Computed values

| Compound | Space group | Functional | Electron Frohlich coupling | Electron polaron binding [meV] | Electron polaron mass [m_e] | Mean longitudinal polar phonon [meV] |
|---|---|---|---|---|---|---|
| magnesium molybdate | P2/c | DFT (r2SCAN) | 3.28 | 288 | 5.7 | 84 |